DFT results

[PBEsol] α-cristobalite SiO2(101) surface with 4.9 single silanol groups per nm², band of the antisymmetric Si-O stretch of O bonded to two Si (one mode per cell) at the reacting site after the step O-H* + SiMe3(NC4H8) → O-SiMe2(NC4H8)* + CH4, 1.6 nm² cell (remark: such values missed their lab check in r2SCAN+rVV10; the product may have lower forms): ν̃_harm = 1089 cm^-1